| Formula | System | Theory | Remark | Result |
|---|---|---|---|---|
| tetragonal polymorph of ZrO2 (P42/nmc) with 12.5% of its cation sites taken by Y and 12.5% by Ta | zero pressure, one Zr24Y4Ta4O64 SQS | PBEsol | not checked against measurements | shortest edge of the pseudocubic cell 5.096 Å; middle edge of the pseudocubic cell 5.111 Å; longest edge of the pseudocubic cell 5.174 Å |
| amorphous InGaZnO4 | O atom (bonded to 1 In and 2 Ga; 2.96 Å from the defect) at an O vacancy holding two H (charge +2; as one H on metal and a hydroxyl; the missing O was bonded to 2 In and 1 Ga; nearest metals Ga at 1.8 Å, In at 2.1 Å, In at 3.0 Å, Ga at 3.7 Å and Ga at 3.7 Å) | LAK on r²SCAN geometries | such values missed their lab check; a learned potential made the glass | quadrupole coupling C_Q of ¹⁷O 4.82 MHz |
| Hf–Re pair (neutral atoms, isolated) | putative electronic ground state | scalar-relativistic r²SCAN | - | highest occupied orbital energy (1 Å apart) -2.72 eV; highest occupied orbital energy (1.1 Å apart) -2.80 eV; highest occupied orbital energy (1.2 Å apart) -2.93 eV; highest occupied orbital energy (1.3 Å apart) -3.13 eV; highest occupied orbital energy (1.4 Å apart) -3.40 eV; highest occupied orbital energy (1.5 Å apart) -3.74 eV |
| non-crystalline In-Zn oxide of metal composition In:Zn = 1:5 | O atom (bonded to 4 Zn; 3.59 Å from the defect) at an O vacancy holding one H (charge +1; as H on metal; the missing O was bonded to 1 In and 3 Zn; nearest metals Zn at 1.9 Å, Zn at 2.0 Å, In at 2.4 Å, Zn at 2.8 Å and Zn at 3.1 Å) | r2SCAN | not checked against measurements; a learned potential made the glass; without the cell's charged background, about 0.2 eV higher per unit of positive charge; with the core hole its sign may differ | initial-state O 1s binding-energy shift (relative to its element's mean in the defect-free film) 0.20 eV; initial-state O 1s binding-energy shift (relative to the same atom without the defect) 0.18 eV |
| the reaction NH2* + NH* → NH3* + N* on Mo/N-terminated β-Mo2N(001) | - | rev-vdW-DF2 | - | N-H distance in the transition state (breaking bond) 1.20 Å; N-H distance in the transition state (forming bond) 1.45 Å; magnitude of the transition state's imaginary frequency (rigid slab) 991 cm-1; net Bader charge on the adsorbate in the transition state -1.25 e; zero-point correction to the forward barrier -0.13 eV |
| N4Si3 | N primary knock-on atom (PKA), beta-Si3N4, struck atom on a threefold rotation axis, 3 bonds to Si, box of 182 atoms at 0 K, initial kinetic energy 14.3 eV directed at approx. 3° to [-1010], 50° from the vector to a bonded atom, Si atom 1.1 Å ahead and 1.3 Å off the recoil line, single simulation | r²SCAN molecular dynamics | - | time of the highest potential energy 45.0 fs; distance of the struck atom from its site (at the highest potential energy) 2.19 Å; closest N-N approach in the cell 1.42 Å; closest N-Si approach in the cell 1.44 Å; closest Si-Si approach in the cell 2.26 Å |
| amorphous HfO2 on amorphous SiO2 (model 2) | model's 35 Si atoms bonded to four O in the amorphous SiO2 in a stack | PBEsol on HSE06 geometries | atoms' shifts narrowly missed their lab check; one small model of the interface; the frozen core made Si's shifts 12% too large in test molecules | mean initial-state Si 2p binding-energy shift (relative to the mean line inside the amorphous SiO2) -0.03 eV; lowest initial-state Si 2p binding-energy shift (relative to the mean line inside the amorphous SiO2) -0.76 eV; highest initial-state Si 2p binding-energy shift (relative to the mean line inside the amorphous SiO2) 0.47 eV |
| non-crystalline In-Zn oxide of metal composition In:Zn = 5:1 | O atom (bonded to 2 In and 1 Zn; 2.72 Å from the defect) at an O vacancy (charge +2; the missing O was bonded to 1 In and 2 Zn; nearest metals In at 2.4 Å, Zn at 2.4 Å, Zn at 2.7 Å, In at 3.6 Å and In at 3.7 Å) | r2SCAN | such values missed their lab check; a learned potential made the glass | quadrupole coupling C_Q of ¹⁷O 4.89 MHz; field-gradient asymmetry η 0.54 |
| wet-etch step in which aqueous H2O2 breaks the Y-O bond of the Y2O3 cluster model Y(OH)F(H2O)-OY(OH)2(H2O) while keeping its own O-O bond | 3 additional explicit H₂O, etchant at 1 mol L⁻¹, path starting with binding of the new group at the metal center | LC-ωPBE-D3(BJ)/SMD//B3LYP-D4 | this method missed its lab check; the change with temperature is unreliable; the metal has fewer neighbors than in many solids, so may react far more easily than its film; the metal may hold too few waters; ωB97M-V's barriers on metals are below measured ones; forms with a further bridge, which can be much lower, were left out | log10 of the Eyring rate per bond in s⁻¹ (80 °C, 1 mol/L of etchant) 7.4 |
| Ru(0001) at full monolayer H* coverage on fcc sites | reaction MoCl5 → MoCl4* + Cl*, supercell area of 1.01 nm² | RPBE//r²SCAN+rVV10 | not checked against measurements | reaction energy (from the separated reactants to the adsorbed products, with the surface annealed) 0.58 eV |
| reaction Ru(CO)2(PH3)(g) → Ru(CO)(PH3)(g) + CO(g) | - | CCSD(T)//ωB97X-D3(BJ) | not checked against measurements; a ground state's spin is unsure | bond dissociation energy at 0 K 2.05 eV |
| clean (100)-oriented TiN surface | reaction toluidine → C7H8N* + H* (by C-H scission, on the surface's metal atoms; toluidine = p-toluidine), 1.16 nm² surface unit cell, gas-phase pressure of 10 Pa | transition-state theory on optB88-vdW//r²SCAN+rVV10 | r2SCAN+rVV10 missed its lab check on sticking probabilities | Arrhenius activation energy of the reaction from the adsorbed state (250 °C) 1.47 eV; log10 of the rate constant of the reaction from the adsorbed state in s⁻¹ (250 °C) -1.0; log10 of the reverse rate constant in s⁻¹ (250 °C) 7.1; log10 of the reaction probability per collision (250 °C) -6.0 |